Calculated properties

When a silicon–oxygen divacancy (V_Si–V_O) in alpha-quartz silica (charge -1, spin 1/2, about C1 symmetry, nucleus: O with 1 Si at 1.60 Å, 2.43 Å from the atom with the most spin) is calculated with PBEsol on HSE06 geometries, the isotropic hyperfine parameter a for ¹⁷O is -58.6 MHz, the anisotropic ¹⁷O hyperfine coupling constant b (A∥ = a + 2b) is -67.4 MHz, the oxygen-17 quadrupole coupling constant (QCC) is -6.92 MHz and the local spin population from Voronoi analysis is 0.458 electrons.